According to ωB97X-D3(BJ), gaseous MoO2Cl2⁻ (doublet, anion of: dichlorodioxomolybdenum) has a zero-point energy of 0.228 eV, a lowest harmonic wavenumber of 112 cm-1 and a highest harmonic wavenumber of 1026 cm-1.
According to ωB97X-D3(BJ), gaseous B(vinyl) (name: vinylboron) has a zero-point energy of 1.159 eV, a lowest harmonic wavenumber of 236 cm-1 and a highest harmonic wavenumber of 3226 cm-1.
At the ωB97X-D3(BJ) level, gaseous TaO(OMe)3 (name: trimethoxooxotantalum) shows a zero-point energy of 3.509 eV.
At the ωB97X-D3(BJ) level, gaseous NsBu2 (name: di-sec-butylaminyl radical) shows a zero-point energy of 6.817 eV.
According to ωB97X-D3(BJ), gaseous FeOBr⁺ (quintet, cation of: bromooxoiron) has a zero-point energy of 0.098 eV.
According to ωB97X-D3(BJ), gaseous Si2⁻ (doublet, anion of: disilicon) has a zero-point energy of 0.038 eV and a harmonic wavenumber of 616 cm-1.
According to ωB97X-D3(BJ), gaseous Mo(allyl)(CO)⁺ (quintet, cation of: (allyl)(carbonyl)molybdenum) (remark: a ground state's spin is unsure) has a zero-point energy of 2.119 eV.
According to ωB97X-D3(BJ), gaseous Mg(OH)(OEt) (name: ethoxo(hydroxo)magnesium) has a zero-point energy of 2.243 eV.
At the ωB97X-D3(BJ) level, gaseous FeI2(CO)4⁻ (doublet, anion of: tetracarbonyldiiodoiron) shows a zero-point energy of 0.951 eV.
According to ωB97X-D3(BJ), gaseous SiH2(OiPr) (name: dihydrido(isopropoxo)silicon) has a zero-point energy of 3.125 eV.
At the ωB97X-D3(BJ) level, gaseous WS (name: tungsten monosulfide) (remark: a ground state's spin is unsure) shows a zero-point energy of 0.038 eV and a harmonic wavenumber of 614 cm-1.
According to ωB97X-D3(BJ), gaseous OsCl4⁻ (quartet, anion of: osmium tetrachloride) has a zero-point energy of 0.127 eV, a lowest harmonic wavenumber of 50 cm-1 and a highest harmonic wavenumber of 371 cm-1.
According to ωB97X-D3(BJ), gaseous Sb(SiH3)3⁺ (doublet, cation of: tris(silyl)antimony) has a zero-point energy of 2.063 eV.
According to ωB97X-D3(BJ), gaseous SiFCl2Br⁻ (doublet, anion of: bromodichlorofluorosilane) has a zero-point energy of 0.173 eV, a lowest harmonic wavenumber of 83 cm-1 and a highest harmonic wavenumber of 822 cm-1.
According to ωB97X-D3(BJ), gaseous NiHI (name: hydridoiodonickel) has a zero-point energy of 0.155 eV.
At the ωB97X-D3(BJ) level, gaseous SOI2 (name: diiodooxosulfur) shows a zero-point energy of 0.161 eV.
At the ωB97X-D3(BJ) level, gaseous CFI2⁻ (singlet, anion of: fluorodiiodomethyl radical) shows a zero-point energy of 0.151 eV.
According to ωB97X-D3(BJ), gaseous Te(iPr)2 (name: diisopropyltellurium) has a zero-point energy of 5.138 eV.
At the ωB97X-D3(BJ) level, gaseous GaCl(OMe)⁻ (singlet, anion of: chloro(methoxo)gallium) shows a zero-point energy of 1.130 eV, a lowest harmonic wavenumber of 56 cm-1 and a highest harmonic wavenumber of 3050 cm-1.
According to ωB97X-D3(BJ), gaseous ZrH3Cl (name: chlorotrihydridozirconium) has a zero-point energy of 0.502 eV, a lowest harmonic wavenumber of 348 cm-1 and a highest harmonic wavenumber of 1776 cm-1.
At the ωB97X-D3(BJ) level, gaseous GaCl2(dmae)⁺ (doublet, cation of: dichloro(2-dimethylaminoethoxo)gallium) shows a zero-point energy of 4.025 eV.
At the ωB97X-D3(BJ) level, gaseous MoF4⁻ (quartet, anion of: molybdenum tetrafluoride) shows a zero-point energy of 0.196 eV, a lowest harmonic wavenumber of 108 cm-1 and a highest harmonic wavenumber of 593 cm-1.
According to ωB97X-D3(BJ), gaseous AlCl(NMe3)⁺ (doublet, cation of: chloro(trimethylamine)aluminium) has a zero-point energy of 3.428 eV.
According to ωB97X-D3(BJ), gaseous La(OH)3⁻ (doublet, anion of: trihydroxolanthanum) has a zero-point energy of 0.946 eV, a lowest harmonic wavenumber of 108 cm-1 and a highest harmonic wavenumber of 3994 cm-1.